Ta2NiH3 (space group Cc) (element: Ta) was studied in r²SCAN, where its average screening-induced shift of the tantalum 4f7/2 level equals 0.04 eV.